[SCAN+rVV10] Ga5Al3N6As2 in P3m1, neutral As on the Ga site (site 5 of 5), calculated in a cell of 48 atoms: density of states within about 0.4 eV of the Fermi level = 0.078 states/eV per atom